Simulation summary

Within PBEsol on HSE06 geometries, the (Zn_Al + Ga_Al) complex in sapphire (aluminum oxide) (charge +1, spin 1, about C1 symmetry, nucleus: Al with 6 O at 1.83 to 1.99 Å, 1.89 Å from the atom with the most spin) (remark: HSE06, which gave the structure, may spread the hole too far; the isotropic part lacks core polarization) is found to have a ²⁷Al Fermi contact coupling A_iso of -7.55 MHz and a ²⁷Al dipolar hyperfine coupling b (A∥ = a_iso + 2b) of 0.42 MHz.

The (Hᵢ + Mg_Al) complex in wurtzite aluminum nitride (P6₃mc, no. 186) (charge -1, spin 1/2, about Cs symmetry, nucleus: Al with 4 N at 1.87 to 1.90 Å, 4.0 Å from the atom with the most spin) was studied in DD-PBE0 on HSE06 geometries (remark: this charge is never the stable one; the isotropic part lacks core polarization), where its ²⁷Al Fermi contact coupling A_iso equals 26.8 MHz and its ²⁷Al dipolar hyperfine coupling b (A∥ = a_iso + 2b) equals 2.31 MHz.

Within HSE, the (Ge_Zr + Al_Zr) complex in baddeleyite (zirconium dioxide) (charge 0, spin 1/2, about C1 symmetry, nucleus: Al with 6 O at 1.88 to 2.01 Å, part of the defect, 1.93 Å from the atom with the most spin) (remark: a lower, rearranged state exists; the isotropic part lacks core polarization) is found to have a ²⁷Al Fermi contact coupling A_iso of -21.6 MHz and a ²⁷Al dipolar hyperfine coupling b (A∥ = a_iso + 2b) of 1.13 MHz.

Within HSE, the (N_O + Al_In) complex in bixbyite indium(III) oxide (Ia-3, no. 206) (charge +2, spin 1/2, on the In site with 6 O at a mean 2.19 Å, about C1 symmetry, nucleus: Al with 4 O at 1.85 to 1.96 Å and 1 N at 1.91 Å, part of the defect, 1.91 Å from the atom with the most spin) (remark: the isotropic part lacks core polarization) is found to have a ²⁷Al Fermi contact coupling A_iso of -22.8 MHz and a ²⁷Al dipolar hyperfine coupling b (A∥ = a_iso + 2b) of 1.40 MHz.